Simulation summary

| crystal | case | theory | remark | lg(r_net / s⁻¹) per site, competing pathways excluded, T = 150 °C | lg(r_net / s⁻¹) per site, competing pathways excluded, T = 250 °C | lg(r_net / s⁻¹) per site, competing pathways excluded, T = 350 °C |
|---|---|---|---|---|---|---|
| methylated amorphous SiO2 (a model of SiOCH), with 2.8 Si-CH3 and 1.4 OH per nm² | reaction Ru(tmm)(CO)3 → Ru(tmm)(CO)2* + CO (Ru(tmm)(CO)3 = tricarbonyl(trimethylenemethane)ruthenium) at a full inhibitor layer of methanesulfonic acid (bound by MeSO3H + OH* → CH3SO3* + H2O; 0.7 per nm²), 1.45 nm² cell, gas at 10 Pa | transition-state theory on r2SCAN+rVV10 | not checked against measurements; one patch of a glass that a learned potential made; the slab may have a lower form; with estimated vibrations | -17.3 | -14.2 | -12.0 |